Simulation summary

Compound  Symmetry  Functional  Distance to the next valence band [eV]
PbAg2SrBr6  No. 148  r²SCAN+rVV10  0.12
RaGaSnH  P3m1  r²SCAN+rVV10  0.00
Sr2H2S  P-3m1  r2SCAN  0.84
BeCd4Se5  No. 82  r²SCAN+rVV10  0.00
SnSrK2Te4  No. 121  r²SCAN+rVV10  0.06
Rb2KGaBr4  P2/m  r²SCAN+rVV10  1.09
GaBaSb3  No. 9  r²SCAN+rVV10  0.19
Na7H5O  Cmcm  r2SCAN  0.00
Sm2SiAt2  No. 166  r²SCAN+rVV10  0.00
Mg4SiTe6  No. 9  r²SCAN+rVV10  0.00
As2Se2Cl  P-1  r²SCAN+rVV10  0.24
Au3K2CsAs2  No. 166  r²SCAN+rVV10  0.00